First-principles data

InGaO3 in R3c, neutral Ga vacancy, 40-atom cell / r2SCAN / average displacement of first-nearest-neighbor atoms away from the defect site 0.198 Å / greatest distance moved by any host atom 0.300 Å
VNbO4 in P-421m, no. 113, neutral Nb vacancy, simulation box of 24 atoms / PBEsol / near-Fermi-level density of states (DOS, window half-width ≈ 0.4 eV) 0.246 states/eV per atom / spin polarization near E_F 70.21 % / total spin moment per cell 2.996 μ_B / maximum atom-resolved spin moment 1.123 μ_B